With r²SCAN, we obtain for BaTiSe3 (P63/mmc) (-2% uniaxial strain along [0001]) a mean transverse strain of 0.381 %.